First-principles data

Calculations on orthorhombic I2Rb5Te2 in Cmce with r2SCAN+rVV10 yield an electrons per atom (filled shells, Rb 4p) of 6.0, a band centre from the valence band top (filled shells, Rb 4p) of -11.58 eV, an electrons per atom (filled shells, Te 5s) of 1.9, a band centre from the valence band top (filled shells, Te 5s) of -9.63 eV, an electrons per atom (filled shells, Te 5p) of 5.1 and a band centre from the valence band top (filled shells, Te 5p) of -1.18 eV. Calculations on Y3Pt2 in P4/mbm with r²SCAN yield a plasma frequency of 2.22 eV, a rms Fermi velocity of 2.95 ×10⁵ m/s, a resistivity times mean free path of 30.9 ×10⁻¹⁶ Ω m², a lowest plasma frequency of 1.92 eV, a highest plasma frequency of 2.72 eV and a resistivity times mean free path along best axis of 19.9 ×10⁻¹⁶ Ω m². With r²SCAN, we obtain for CaAl2O4 in P21 an elastic constant (C44) of 49.8 GPa, an elastic constant (C55) of 62.4 GPa, an elastic constant (C66) of 45.4 GPa, an elastic constant (C15) of 12.8 GPa, an elastic constant (C25) of -2.3 GPa and an elastic constant (C35) of 5.9 GPa. Calculations on rhombohedral silver cobalt tin selenide (Ag2CoSn3Se8) in R-3m with HSE06 yield a calculated band gap of 0.00 eV. With r2SCAN+rVV10, we obtain for cubic rubidium chromium zirconium bromide (Rb8CrZr6Br20) in Fm-3m an energy above hull of 0.0 meV/atom, a cohesive energy of 3.86 eV/atom and a density of 4.16 g/cm³. With r²SCAN, we obtain for orthorhombic barium gallium silicide (Ba3Ga2Si2) in Immm a permittivity at 633 nm (ε1) of 7.1 and a permittivity at 633 nm (ε2) of 14. Calculations on the 121Sb Mössbauer resonance in monoclinic FeO8P2Sb in P2_1/m with r2SCAN+rVV10 yield an isomer shift against InSb (Sb) of -6.53 mm/s, a quadrupole coupling (Sb) of 14.60 mm/s, a field gradient Vzz (Sb) of -33.3 ×10²¹ V/m² and a field gradient's asymmetry (Sb) of 0.27. With r2SCAN+rVV10, we obtain for C10H3Cl6NO in P21 an electron density of states mass of 4.3 m_e, an effective density of conduction states at 300 K of 2.2e+20 per cm³, a distance to the next conduction band of 0.15 eV, a hole mass of 5.1 m_e, a hole density of states mass of 5.3 m_e and an effective density of valence states at 300 K of 3.1e+20 per cm³. With r²SCAN, we obtain for CaPtInSn in Amm2 an absorption of a small sphere in water (400 to 700 nm) of 17 μm²/μm³ and an absorption of a small sphere in water (700 to 1350 nm) of 6.2 μm²/μm³. Calculations on rhombohedral Mn2Pd4GaSn intermetallic in R-3m with r²SCAN yield a reflectance (450 nm) of 37 %, a reflectance (550 nm) of 42 %, a reflectance (633 nm) of 54 % and a reflectance (650 nm) of 57 %. Calculations on triclinic C12H18MnO14S2 in P-1 with r2SCAN+U+rVV10 yield an electrons per atom (filled shells, Mn 3d) of 5.2, a band centre from the valence band top (filled shells, Mn 3d) of -1.83 eV, an electrons per atom (filled shells, H 1s) of 0.4, a band centre from the valence band top (filled shells, H 1s) of -7.94 eV, an electrons per atom (filled shells, C 2p) of 2.5 and a band centre from the valence band top (filled shells, C 2p) of -5.87 eV. With r²SCAN, we obtain for orthorhombic ScHfAu6 intermetallic in Pmm2 an interband ε2 (3 eV) of 10 and an interband ε2 (5 eV) of 11. Calculations on tetragonal WCo2Ni intermetallic in I4/mmm with r²SCAN yield a sizes of spin moments (with spin-orbit coupling, Co) of 1.10 μB. With r²SCAN, we obtain for trigonal YScAu2Ga2 intermetallic in P-3m1 an elastic constant (C11) of 229 GPa, an elastic constant (C12) of 95.6 GPa, an elastic constant (C13) of 49.3 GPa, an elastic constant (C33) of 143 GPa, an elastic constant (C44) of 45.5 GPa and an elastic constant (C14) of 5.2 GPa. Calculations on tetragonal terbium osmium silicide (TbOs2Si2) in I4/mmm with r²SCAN yield a bulk modulus of 177 GPa. With r²SCAN, we obtain for Y6RhZn in I4/mmm a shear modulus of 27.5 GPa, a Young's modulus of 70.4 GPa, a Poisson ratio of 0.28, a density of 5.29 g/cm³, a hydrostatic bulk modulus of 53.8 GPa and a universal anisotropy index of 0.31.